Simulation summary

Compound	Symmetry	System	Theory	Bulk modulus K [GPa]
PtTi	P213	in the PtAl lattice	PBEsol	284